Simulation summary

r²SCAN gives Zr<sub>5</sub>Sn<sub>3</sub>Si (space group P6<sub>3</sub>/mcm) a bulk modulus B of 117 GPa.